With PBE+D3(BJ), we obtain for TiReS2Te2 in P-6m2 a cell length a of 3.369 Å, a c lattice constant of 12.23 Å, a D_calc of 7.645 g/cm³ and an average nearest-neighbor distance ⟨d_NN⟩ of 2.575 Å.
With PW91, we obtain for RhNiAl2 in C2/m a computed VBM–CBM gap of 0.00 eV.